Simulation summary

Ni2CuAgInSn (space group Amm2, No. 38) was studied in DFT (LDA) (remark: doubtful: it includes the strain energy of another functional's geometry), where its Ni2CuAgIn2–Ni2CuAgSn2 mixing energy (Amm2 endmembers as reference) equals -21.40 meV per atom.